| crystal | symmetry | method | NN Tc–F separation [Å] | NN K–F separation [Å] | NN Rb–F separation [Å] |
|---|---|---|---|---|---|
| RbKTcF6 | P-31c | r²SCAN | 1.95 | 2.69 | 2.81 |